Ta at the Σ5 (310)[001] symmetric tilt grain boundary in fcc Ir, sitting substitutionally on Ir positions, solute excess counted as 4.28 solute atoms per nm² by LAK + Landauer transport (remark: the same calculation in r2SCAN missed its lab check on pure metals' clean boundaries; may not be converged) → specific resistance added to the clean boundary's 0.207 fΩ m², specific resistance 1.03 fΩ m², mean electron reflection probability 67.4 %, Landauer conductance per area 0.6567 ×10¹⁵ S/m²
Ti_Al substitutional defect at the Σ3 (112)/[1-10] symmetric tilt GB in L1₂ Al3Sc, GB solute coverage = 0.61 atoms nm⁻² by PBEsol + Landauer transport (remark: the same calculation in r2SCAN missed its lab check on pure metals' clean boundaries; may not be converged) → specific resistance added to the clean boundary's -0.050 fΩ m², specific resistance 1.69 fΩ m², mean electron reflection probability 48.8 %, Landauer conductance per area 0.2890 ×10¹⁵ S/m²